First-principles data

r2SCAN predicts that cubic Laves phase lanthanum dialuminide(111) surface in No. 227 (top layer half a layer of Al, then La) has a perpendicular relaxation of the outermost aluminum atoms away from the slab's central plane of -0.18 Å.
r2SCAN gives the (100) surface of CaScO(AsO4) in C2/c (ending in O over O and CaScOAs) a perpendicular relaxation of the outermost oxygen atoms away from the slab's central plane of -0.02 Å.
r2SCAN gives the (001) surface of MnCoGa2 in P4/mmm (ending in Mn over Ga) a vacuum work function of 3.61 eV.
r2SCAN gives Mg$_\text{Hf}$–Al$_\text{Hf}$ in ordered Hf$_{0.5}$Zr$_{0.5}$O$_{2}$ in No. 7 (chemically ordered alloy) (remark: the host may rearrange around Al_Hf–Mg_Hf(+1); a lower state of Al_Hf–Mg_Hf(+1) may be missing; the host may rearrange around Al_Hf–Mg_Hf(0)) a (+/0) CTL above the VBM of -0.31 eV.
r2SCAN with HSE06 band edges predicts that O vacancy in ZnInGaO4 in Cmcm (site 8g at 0.24 0.51 0.25, in the growth that favours it most) has a formation energy (charge +2, Fermi level at VBM) of -2.52 eV.
r2SCAN gives Sr$_{3}$Ir$_{2}$C(111) surface in No. 15 (top layer Sr, then Sr) a perpendicular relaxation of the outermost strontium atoms away from the slab's central plane of -0.88 Å.
r2SCAN+rVV10 predicts that CdAlSbTe(11-20) surface in No. 160 (top layer CdAlSbTe, then CdAlSbTe) has a scalar surface stress ½ Tr f (positive if tensile) of 0.5 N/m.
r2SCAN with HSE06 band edges gives C on As's site in ZnGa4As4S in R3m (site 3a at 0 0 0.75, in the growth that favours it most) a formation energy (charge 0, Fermi level at VBM) of 1.66 eV and a formation energy (charge -1, Fermi level at VBM) of 1.70 eV.